Computed values

formula	system	functional	remark	share of sites whose stable charge is +2 [%]	share of sites whose stable charge is 0 [%]
V_O in a-InGaZnO₄ (cooling rate 3 K/ps)	30 sampled electron trap sites, EF at the CBM	HSE06 (relaxed in HSE06)	a learned potential made the glass; not checked against measurements	60	40